Computed values

When the (010) surface of PtGaIrTeS2 (P21) is calculated with r2SCAN, the surface energy γ is 0.92 J/m².

When the (0001) surface of SbAsTe2Se (R3m) is calculated with r2SCAN+rVV10, the surface energy γ is 0.17 J/m².

We ran r2SCAN+rVV10 on a (211) slab of Bi3NaSe4 (#221) and found that its surface energy γ is 0.18 J/m².

We ran r2SCAN on the (10-2) surface of YTa3O9 (P21/m) and found that its surface energy γ is 0.91 J/m².

When the (102) surface of CuBe2BSe4 (I-42m) is calculated with r2SCAN, the surface energy γ is 0.48 J/m².

We ran r2SCAN on the (113) surface of Ca3AgSn3 (C2/m) and found that its surface energy γ is 0.75 J/m².

We ran r2SCAN+rVV10 on a (001) slab of KSbS2 (#15) and found that its surface energy γ is 0.26 J/m².

When a (11-1) slab of Nb3TiTe3I5 (#8) is calculated with r2SCAN+rVV10, the surface energy γ is 0.35 J/m².

When a (111) slab of AuCu3-type In3Y (#221) is calculated with r2SCAN, the surface energy γ is 0.68 J/m².

When a (211) slab of MgNa6Cl8 Suzuki phase is calculated with r2SCAN, the surface energy γ is 0.40 J/m².

When a (100) slab of Mo3FeS4 (#2) is calculated with r2SCAN, the surface energy γ is 0.40 J/m².

We ran r2SCAN on a (01-12) slab of Ti2NaSbO6 (#146) and found that its surface energy γ is 0.61 J/m².

We ran r2SCAN+rVV10 on the (101) surface of Cd2PCl (I-42d) and found that its surface energy γ is 0.43 J/m².

We ran r2SCAN+rVV10 on a (301) slab of SnCs2Te4 (#62) and found that its surface energy γ is 0.32 J/m².

We ran r2SCAN+rVV10 on the (0001) surface of NiPtS2Br2 (P-3m1) and found that its surface energy γ is 0.15 J/m².

When the (01-12) surface of ZnHfN2 (P3m1) is calculated with r2SCAN, the surface energy γ is 1.52 J/m².

We ran r2SCAN on a (001) slab of PdNiHf2Ge2 (#115) (spin-unpolarized) and found that its surface energy γ is 1.78 J/m².

We ran r2SCAN+rVV10 on a (100) slab of TaAgCs2Te4 (#5) and found that its surface energy γ is 0.28 J/m².

We ran r2SCAN+rVV10 on a (210) slab of nitrogen trifluoride (#198) and found that its surface energy γ is 0.07 J/m².

We ran r2SCAN on the (100) surface of Suzuki-type Li6MgBr8 (Fm-3m) and found that its surface energy γ is 0.17 J/m².

We ran r2SCAN+rVV10 on a (010) slab of disilicon dinitride oxide (#36) and found that its surface energy γ is 2.42 J/m².

We ran r2SCAN+U+rVV10 on a (041) slab of lepidocrocite (iron oxyhydroxide) (#36) (remark: may be polar) and found that its surface energy γ is 0.94 J/m². Experiment gives FeO(OH) (lepidocrocite (γ), Cmcm) a mean surface energy of 0.62 J/m² (surface enthalpy, unhydrated surface).

We ran r2SCAN on a (10-3) slab of Pt5BiSe3 (#7) and found that its surface energy γ is 0.71 J/m².

We ran r2SCAN on a (100) slab of CdCaCs2F6 (#225) and found that its surface energy γ is 0.43 J/m².